First-principles data

We ran r²SCAN on TiMnFeSi [F-43m] and found that its volume is 11.5 Å³ per atom.
When Sc₆PtP₂S₃ [C2/m] is calculated with r²SCAN, the states at the Fermi level is 0.48 per eV per atom.